Simulation summary

| compound | symmetry | method | result |
|---|---|---|---|
| La3Rh2 | R-3, rhombohedral | r²SCAN | average volume per atom 26 A^3/atom |
| C9H7NO4Zn | C2/c, monoclinic | r2SCAN+rVV10 | dNN(H–C) 1.08 angstrom; dNN(C–O) 1.25 angstrom; dNN(N–C) 1.35 angstrom; smallest carbon–carbon separation d_min 1.39 angstrom; dNN(Zn–O) 1.97 angstrom |
| Hf4AsTe5 | C2/m, monoclinic | r2SCAN+rVV10 | N(EF) 0.30 per eV per atom |
| RbNa2NpCl6 | R3, rhombohedral | r2SCAN+rVV10 shifted to the HSE06 gap | refractive index in the long-wavelength limit 1.62; high-frequency dielectric constant 2.63; n(589 nm) 1.64; long-wavelength Δn 0.011; double refraction for 589 nm light 0.015; Abbe coefficient 45 |
| TaCo2B2 | I4/mmm, tetragonal | r²SCAN | magnitude of the Co quadrupole coupling constant 25.3 MHz; highest ν_NQR(Co) 5.43 MHz; B-site Vzz -0.05 ×10²¹ V/m²; EFG asymmetry parameter η at the B site 0.00; magnitude of the B quadrupole coupling constant 0.044 MHz; highest ν_NQR(B) 0.022 MHz |
| PbCuVO4(OH) | Pnma | r2SCAN+U | V-site Vzz 0.59 ×10²¹ V/m²; EFG asymmetry parameter η at the V site 0.38; magnitude of the V quadrupole coupling constant 0.739 MHz; highest ν_NQR(V) 0.156 MHz; H-site Vzz 3.29 ×10²¹ V/m²; EFG asymmetry parameter η at the H site 0.01 |
| Sr3Mg7Sn4 | C2/m, monoclinic | r²SCAN | average volume of strontium atoms by Bader partitioning 21.5 Å^3; average volume of magnesium atoms by Bader partitioning 13.3 Å^3; average volume of tin atoms by Bader partitioning 56.6 Å^3 |
| NaCaBi | P-62m, hexagonal | r2SCAN+rVV10 | calculated smallest valence-to-conduction band separation at the same k-point 0.78 eV; calculated Eg^SOC 0.39 eV |